Formula; Symmetry; System; Functional; Ionization energy [eV]
Ba2 Bi1 Hg1 Sb1(100) surface; Cmc21; 7.4 Å thick film; WC; 3.6
Fr1 Na2 S4 Sb1(100) surface; I-42m; 3.7 Å thick film; r2SCAN meta-GGA; 5.8